amorphous In-Ga-O with In:Ga = 2:1, O atom (bonded to 2 In and 2 Ga; 3.93 Å from the defect) at interstitial H (charge -1; as a hydroxyl; nearest metals In at 2.5 Å, Ga at 2.7 Å, In at 2.8 Å, In at 2.8 Å and Ga at 2.9 Å) | LAK on r2SCAN geometries (remark: such values missed their lab check; a learned potential made the glass; it may ionize in a larger cell; metals trap two of the electrons, and in HSE06 such forms are almost never as stable as charge +1; includes a lasting rearrangement of the glass) | ¹⁷O quadrupolar coupling constant C_Q -2.15 MHz